DFT results

(20-1) ordered ZnGeAs0.5P1.5 surface (No. 5) by DFT (r2SCAN) => E_surf 0.90 J/m²
(100) Li2O surface (No. 136) by DFT (r2SCAN) => E_surf 0.94 J/m²
(0001) Fe3RhO6 surface (No. 146) by r2SCAN+U => E_surf 1.27 J/m²
(111) CuTe3 surface (No. 229) by r2SCAN+rVV10 (remark: perhaps lowered by a distortion) => E_surf 0.30 J/m²
(11-23) ordered Ga0.2Al0.8N surface (No. 160) by DFT (r2SCAN) (remark: may be polar) => E_surf 2.64 J/m²
(110) Ag3PS4 surface (No. 31) by r2SCAN+rVV10 (remark: perhaps lowered by a distortion) => E_surf 0.34 J/m²
(30-1) CsTl3Sn4S6 surface (No. 4) by r2SCAN+rVV10 => E_surf 0.35 J/m²
(001) Ca4Tb2Pb2CO surface (No. 123) by DFT (r2SCAN) => E_surf 0.92 J/m²
(110) KVCl6 surface (No. 82) by r2SCAN+rVV10 (remark: may be polar) => E_surf 0.19 J/m²
Be2Ge3O8 (Pmn21), (001) surface by DFT (r2SCAN) => E_surf 1.23 J/m²
(001) Ti9Sn4O26 surface (No. 136) by DFT (r2SCAN) => E_surf 1.73 J/m²
powellite (CaMoO4), (001) surface by DFT (r2SCAN) => E_surf 0.56 J/m²